Computed values

Compound & Space group & Method & Result & measured \\
\hline
KUN$_2$ & R$\bar{3}$m, no. 166 & r²SCAN & formation energy -1.24 eV/atom & - \\
FeGaSb$_2$ & I$\bar{4}$2d, no. 122 & r²SCAN & magnetic moment 0.00 μB/atom & - \\
NiSiTe & R$\bar{3}$m, no. 166 & r2SCAN+rVV10 & formation energy -0.27 eV/atom & - \\
CoS (cobalt monosulfide) & P4$_2$/mmc, no. 131 & r²SCAN & formation energy -0.21 eV/atom & CoS (P63/mmc): formation enthalpy -20.2 kcal/mol, or -0.438 eV/atom (298 K) \\